{"formula": "CaCuGeH", "sg": "P4/nmm", "xc": "PBEsol", "C33 [GPa]": 74.92, "C44 [GPa]": 30.24, "νH": 0.265, "polycrystalline longitudinal sound velocity [km/s]": 4.505, "polycrystalline transverse sound velocity [km/s]": 2.548, "ΘD (elastic) [K]": 341.8}